Calculated properties

Q: What does rev-vdW-DF2 give for the band of the antisymmetric Al-N stretch of NH bonded to three Al (mixed with the skeletal bend at NH bonded to three Al; skeletal bend at Al bonded to F and three N; 7 modes per cell) on AlN(10-10), with one F on each top Al and one H on each top N (0.9 nm² cell)?
A: The ⟨d⟩ of the stretching bonds is 1.893 Å.

Task: estimate the DFT-r2SCAN result for the 102 O atoms in amorphous oxide with a metal composition of In:Ga:Zn = 3:2:1 (defect-free, quenched sample 2) (remark: not checked against measurements; a learned potential made the glass).
Answer: mean initial-state O 1s core-level shift (CLS) of the 11 sites with 3 In and 1 Ga nearest neighbours, relative to the mean binding energy of all O sites 0.26 eV, mean initial-state O 1s core-level shift (CLS) of the 9 sites with 3 In and 1 Zn nearest neighbours, relative to the mean binding energy of all O sites 0.19 eV, initial-state O 1s core-level shift (CLS) from the mean binding energy of all O sites, averaged over the 4 with 4 In nearest neighbours 0.05 eV, mean initial-state O 1s core-level shift (CLS) of the 12 sites with 1 In and 2 Ga nearest neighbours, relative to the mean binding energy of all O sites 0.13 eV, mean deviation of the initial-state 1s binding energy from the all-oxygen average for the 3 oxygen atoms bonded to 1 In, 2 Ga and 1 Zn 0.18 eV and mean deviation of the initial-state 1s binding energy from the all-oxygen average for the 11 oxygen atoms bonded to 1 In, 1 Ga and 1 Zn -0.49 eV

Q: What does rev-vdW-DF2//r2SCAN+rVV10 give for the reaction GeH3* → GeH2* + H* (decomposition of an adsorbed fragment; the group's H moves to a surface Si atom that is two bonds from its site, and its Ge atom bonds to a surface Si atom that is bonded to its site) at the two atoms of one dimer (Si-GeH3 and Si-H) on otherwise clean Si(001)-2×1, strained by −3.0% in its plane (2.22 nm² cell) (remark: r2SCAN+rVV10 missed its lab check on barriers; a bare dimer is flat rather than buckled in some state; a state with two lone dangling bonds may have a lower, spin-polarized form)?
A: The activation energy barrier (E$_{a}$) is 0.82 eV and the barrier for the reverse reaction is 0.63 eV.

Task: estimate the DFT-PBEsol result for an oxygen vacancy in a TiN(001)/a-Ta$_{2}$O$_{5}$/TiN(001) electrode stack (2.1 Å from the electrode's outer plane at interface 2, at a site bonded to 2 Ta + 1 Ti, 8.6×10¹³ per cm²) (remark: one site in one model; the oxide holds a little charge at the Fermi level; only its sign was checked against measurements).
Answer: electron injection barrier shift (positive = EWF increase) -0.06 eV

Q: What does harmonic transition-state theory on r2SCAN+rVV10//rev-vdW-DF2 give for the conversion of cyclo[C(CH)CCHCHCH]* to cyclo[C(CH)CCCHCH]* + H* over PtSi(011) (Si-terminated, axes chosen so that b < a < c) (remark: the same calculation in rev-vdW-DF2 missed its lab check on barriers)?
A: The log10(k$_{f}$/s⁻¹) at 200 °C is -10.6, the log10(k$_{f}$/s⁻¹) at 300 °C is -6.6, the log10(k$_{f}$/s⁻¹) at 400 °C is -3.7 and the log10(k$_{rev}$/s⁻¹) at 300 °C, per site at unit coverages is -2.7.

Q: What does non-spin-polarized r2SCAN+rVV10//rev-vdW-DF2 in VASP give for the reaction CHCHO* → HCO* + CH* on Ru(0001) (remark: the same calculation in rev-vdW-DF2 missed its lab check; these minima needn't be the lowest)?
A: The activation barrier of the forward step, referenced to the local minimum just before the saddle point is 0.392 eV and the transition-state energy relative to the local minimum just after it on the reaction path is 0.667 eV.

Q: What does DFT-r2SCAN give for an O atom (bonded to 3 In and 1 Ga; 3.10 Å from the defect) at an O vacancy (charge +2; the missing O was bonded to 2 Ga and 1 Zn; nearest metals Zn at 2.3 Å, Ga at 2.5 Å, Ga at 2.7 Å, In at 3.3 Å and Ga at 3.8 Å) in reduced-density amorphous InGaZnO$_{4}$ (ρ = 5.24 g cm⁻³) (remark: not checked against measurements; a learned potential made the glass; includes a lasting rearrangement of the glass; without the cell's charged background, about 0.2 eV higher per unit of positive charge; with the core hole its sign may differ)?
A: The O 1s binding energy shift in the initial-state approximation, relative to the O mean in the pristine film is 0.08 eV and the O 1s binding energy shift in the initial-state approximation, relative to the same atom without the defect is 0.11 eV.

Q: What does PBEsol on r2SCAN geometries give for an excess Ru atom in non-crystalline Ru$_{70}$Ta$_{30}$ (relaxed from the largest voids, mean over sites) (remark: not checked against measurements; a learned potential made the glass; other atoms move most in some hops)?
A: The saddle-point energy of the lowest-barrier hop relative to bulk Ru is 1.92 eV.

Q: What does DFT-HSE06 give for a substitutional rhodium impurity at the silicon site (Rh$_\text{Si}$) in 4H-SiC (in its lowest form at each charge) (remark: not checked against measurements)?
A: The lowest principal elastic dipole moment at charge -1 and E$_{F}$ = E$_{v}$ (positive sign: defect expands the lattice) is 2.6 eV, the P$_{2}$ (principal elastic dipole components ordered P$_{1}$ ≤ P$_{2}$ ≤ P$_{3}$, positive = expansive), q = -1, E$_{F}$ = E$_{VBM}$ is 9.9 eV and the maximum eigenvalue of the elastic dipole tensor P$_{ij}$ for q = -1 and E$_{F}$ = E$_{VBM}$ (positive = expansive) is 14.5 eV.

Task: estimate the PBE0-D3(BJ)//ωB97X-D3(BJ) result for the gas-phase dissociative electron attachment e⁻ + Ru(chd)(CO)2 → Ru(chd)(CO)⁻ + CO (chd: 1,3-cyclohexadiene) (remark: not checked against measurements).
Answer: reaction threshold energy from thermochemistry at 0 K 1.19 eV

Q: What does DFT-r2SCAN give for tetragonal Zr$_{4}$CuP (space group P4/mcc) (r2SCAN structure)?
A: The mean Fermi velocity v$_{F}$ is 3.32 ×10⁵ m/s.

Q: What does RPBE at r2SCAN's lattice give for the silicon–strontium complex (Si$_\text{Hf}$–Sr$_\text{Hf}$) in baddeleyite-type HfO$_{2}$ (charge -2, C1 symmetry, local vibrational mode: the 2nd highest of 3) (remark: its lab check passed, but had no case like this)?
A: The harmonic wavenumber ν̃ is 869 cm-1.

Q: What does harmonic transition-state theory on optB88-vdW//rev-vdW-DF2 give for the reaction Al(N(CH3)2)2* + TiBr4* → Al(N(CH3)2)2Br* + TiBr3* on Al-terminated γ-TiAl(110) (remark: the same calculation in rev-vdW-DF2 missed its lab check on barriers; the program warned about an electronic state; close to its periodic image, so may depend on the cell's size; a lower minimum lies just before the saddle)?
A: The log10 of the forward rate constant in site⁻¹ s⁻¹ at 200 °C and unit coverages is 10.1, the log10 of the forward rate constant in site⁻¹ s⁻¹ at 300 °C and unit coverages is 10.5 and the log10 of the forward rate constant in site⁻¹ s⁻¹ at 400 °C and unit coverages is 10.8.

Task: estimate the LAK result for C49 ZrSi$_{2}$ (remark: not checked against measurements).
Answer: ballistic-limit conductance per cross-sectional area, current crossing the (001) plane 0.373 ×10¹⁵ S/m², ballistic-limit conductance per cross-sectional area, current crossing the (100) plane 0.328 ×10¹⁵ S/m², ballistic-limit conductance per cross-sectional area, current crossing the (010) plane 0.204 ×10¹⁵ S/m², ballistic-limit conductance per cross-sectional area, current crossing the (110) plane 0.324 ×10¹⁵ S/m², ballistic-limit conductance per cross-sectional area, current crossing the (101) plane 0.343 ×10¹⁵ S/m² and ballistic-limit conductance per cross-sectional area, current crossing the (011) plane 0.368 ×10¹⁵ S/m²

Q: What does ωB97M-V without VV10//ωB97X-D3(BJ) give for gaseous SnMe3(CH2Ph) (name: (benzyl)trimethyltin)?
A: The electric dipole moment is 0.78 D.

Q: What does DFT-HSE06 give for interstitial O in amorphous In-Ga-Zn oxide (In:Ga:Zn = 5:1:3) (at a site where it rests at charge 0 as a peroxide ion, with O bonded to Zn at 2.02 Å, Zn at 2.03 Å, In at 2.40 Å, and O bonded to In at 2.13 Å, In at 2.14 Å, Fermi level at the conduction band minimum, against ½O2) (remark: a learned potential made the glass; not checked against measurements, and a related check on crystals missed; one site in one model)?
A: The formation energy in charge state 0 is 0.89 eV.

Task: estimate the DFT-HSE06 result for Al on Si's site in Si2N2O (space group Cmc21) (charge 0, spin 1/2, about C1 symmetry, nucleus: N with 3 Si at 1.71 to 1.73 Å, 2.77 Å from the atom with the most spin).
Answer: N$_{p}$↑ − N$_{p}$↓ in the atom's PAW sphere 0.028 electrons

Q: What does RPBE//rev-vdW-DF2 give for the reaction CH3CH* → CH2CH* + H* on Si-terminated NiSi2(111)?
A: The activation energy (E$_{a}$) relative to the adsorbed reactant state is 0.59 eV.

Task: estimate the LAK on r2SCAN geometries result for an O atom (bonded to 2 In, 1 Ga and 1 Zn; 2.74 Å from the defect) at interstitial H (charge +1; as a hydroxyl; nearest metals In at 2.5 Å, Zn at 2.5 Å, Zn at 2.5 Å, Ga at 2.9 Å and In at 3.2 Å) in amorphous oxide with a metal composition of In:Ga:Zn = 1:1:2 (remark: such values missed their lab check; a learned potential made the glass).
Answer: ¹⁷O C_Q -3.38 MHz

Task: estimate the r2SCAN on r2SCAN+rVV10 geometries result for a Cl atom (in Cl2Ga; bonded to Ga) of reacted GaCl3 (split into Cl2Ga (on Ni and Si) and Cl (on Si)) on bare (010) surface of NiSi (space group Pnma, b < a and b < c) (coverage 0.89 per nm²) (remark: the thin slab distorts; the surface is metastable, as it has a lower form; other products may be lower).
Answer: atoms-in-molecules (AIM) charge on Cl in the ground state -0.57 e, q$_{Bader}$(Cl) with the core hole (hole charge included) 0.06 e and increase in the adsorbate's Bader electron population with the core hole (an overestimate of the charge transfer) 0.72

Task: estimate the r2SCAN-D4//ωB97X-D3(BJ) result for the gas-phase ion-pair formation e⁻ + Pt(acac)2 → Pt(acac)⁺ + acac⁻ + e⁻ (acac: acetylacetonato) (remark: not checked against measurements).
Answer: reaction threshold energy from thermochemistry at 0 K 9.15 eV

Q: What does DFT-r2SCAN give for the boron–oxygen complex (B$_\text{Ga}$–O$_\text{As}$) in GaAs (charge +1) (remark: such values missed their lab check, which had only other elements; one k-point can split like atoms by about 0.3 eV)?
A: The initial-state Ga 2p core-level shift ΔE$_{B}$ with respect to the perfect crystal for the atom at 2.3 Å from the defect centre is 0.67 eV, the initial-state chemical shift of the Ga 2p binding energy with respect to the defect-free host, averaged over 2 atoms located 3.6 Å from the center of the defect is 0.88 eV, the initial-state chemical shift of the Ga 2p binding energy with respect to the defect-free host, averaged over 2 atoms located 3.9 Å from the center of the defect is 0.05 eV and the initial-state chemical shift of the Ga 2p binding energy with respect to the defect-free host, averaged over 2 atoms located 4.2 Å from the center of the defect is 0.33 eV.

Q: What does PBE0-D3(BJ)//ωB97X-D3(BJ) give for the gas-phase dissociative electron attachment e⁻ + Sn(OEt) → Sn + OEt⁻ (remark: not checked against measurements; an atom's spin-orbit lowering may be too small)?
A: The reaction threshold energy from thermochemistry at 0 K is 1.53 eV.

Task: estimate the r2SCAN with semicore states result for an O atom (bonded to 2 Ga and 1 Zn at 1.82 to 2.00 Å) in amorphous Ga-Zn mixed oxide with a molar Ga-to-Zn ratio of 1:1 (defect-free, quenched sample 2) (remark: such values missed their lab check; a learned potential made the glass).
Answer: ¹⁷O C_Q 4.73 MHz